DFT results

Q: What does PBE give for Th$_{2}$Ga (I4/mcm)?
A: The density is 10.64 g/cm³, the energy above competing phases is -18 meV/atom, the cohesive energy is 5.43 eV/atom and the states at Fermi level is 0.98 per eV per atom.

Q: What does VASP (PBEsol with hybrid band edges) give for WS2, doped with 10^15.8 cm⁻³ Ta, grown at 1100 °C with anion share 0.7 (remark: an upper limit)?
A: The log10 of the compensating charge per cm³ is 12.